Simulation summary

DFT (PBEsol) run on FeMn4Ni4Pt (space group P4/m, No. 83) finished: C11 = 270.4 GPa, C12 = 110.2 GPa, C13 = 143.5 GPa, C33 = 235.0 GPa, C44 = 101.2 GPa, Voigt-Reuss-Hill Poisson ratio ν_VRH = 0.342
HSE06+D3(BJ) run on C7H12Cl6N6O6 (space group C2, No. 5), external pressure of 1 GPa finished: softest optical mode frequency at q = 0 (negative if unstable) = 47.56 1/cm
DFT (PBEsol) run on OPb2V6 (space group P-3m1, No. 164), keeping the Ti6Pb2O lattice finished: calculated E_gap = 0.00 eV
DFT-LDA run on Co4InPt5 (space group P4/mmm, No. 123) finished: magnetic moment = 0.86 μB/atom
MS0 run on CrGa (space group Pm-3m), -1.6% uniaxial strain along [111] finished: magnetic moment = 0.00 μB/atom
DFT (r2SCAN) run on CoRu3Si5W (space group P4mm, No. 99), (001)-plane biaxial strain: +2.4% finished: cell volume per atom = 12.7 Å3/atom
DFT (PBEsol) run on Al3VZr2 (space group R-3m, No. 166), AFM, alternating (10-10) planes finished: cell volume per atom = 17.3 Å3/atom
DFT (PBEsol) run on rutile copper(II) fluoride (space group P42/mnm, No. 136) (remark: not the ground state) finished: magnetic moment = 0.00 μB/atom
SevenNet-0 (machine-learned potential) run on AsLa2N (space group P4/mmm, No. 123), +1.2% [110] uniaxial strain finished: strain energy per atom = 1.439 meV/atom, σ (uniaxial, tension positive) = 1.542 GPa
r2SCAN+D3(BJ)-ATM run on ordered RbTe0.5Se0.5S2 (space group P1, No. 1), +1.2% [001] uniaxial strain finished: strain energy per atom = 0.183 meV/atom, σ (uniaxial, tension positive) = 0.169 GPa
DFT (PBEsol) run on Hf2MoCoIr2Si3 (space group Amm2) finished: N(E) within ~0.2 eV of E_F = 0.648 states/eV per atom, spin polarization around the Fermi energy = 1.29 %, largest single-site spin moment (m_max) = 0.157 Bohr magnetons
rVV10 run on S6Sn2Ta (space group R-3, No. 148) finished: formation energy from the elements = -0.69 eV atom⁻¹